- the reaction MoOCl4* + B* → MoOCl3* + BCl* on Mo(110): harmonic transition-state theory on optB88-vdW//rev-vdW-DF2 (remark: the same calculation in rev-vdW-DF2 missed its lab check on barriers; the barrier may be far too high, as the path may not begin at the reactant's lowest pose) common logarithm of the rate constant of the forward reaction in s⁻¹ per site, at 200 °C and unit coverages 5.3, common logarithm of the rate constant of the forward reaction in s⁻¹ per site, at 300 °C and unit coverages 6.6, common logarithm of the rate constant of the forward reaction in s⁻¹ per site, at 400 °C and unit coverages 7.6, log10 of the site-normalized backward rate constant in s⁻¹ at unit coverages, 300 °C 2.7
- the reaction Ru(C2H5)Cp(CO)2* → Ru(cyclo[CCHCHCHCH])(C2H5)(CO)2* + H* on Ru(0001) precovered with 10.1 H per nm², 1.59 nm² cell: harmonic transition-state theory on r2SCAN+rVV10//rev-vdW-DF2 (remark: the same calculation in rev-vdW-DF2 missed its lab check on clean surfaces' barriers; the search may have missed a lower arrangement of the layer; may be too fast, as any rise to the separated fragments isn't counted) log10 k_fwd (s⁻¹) at 200 °C 9.6, log10 k_fwd (s⁻¹) at 300 °C 10.0, log10 k_fwd (s⁻¹) at 400 °C 10.4, log10 of the unblocked reaction probability per gas-surface encounter at 300 °C (no blocking by the layer) 0.0
- the reaction COH* → OH* + C* on Rh(111) precovered with 6.0 O per nm², 1.01 nm² cell: harmonic transition-state theory on RPBE//rev-vdW-DF2 log10 k_fwd (s⁻¹) at 200 °C -9.4, log10 k_fwd (s⁻¹) at 300 °C -5.6, log10 k_fwd (s⁻¹) at 400 °C -2.9, log10 of the site-normalized backward rate constant in s⁻¹ at unit coverages, 300 °C 6.1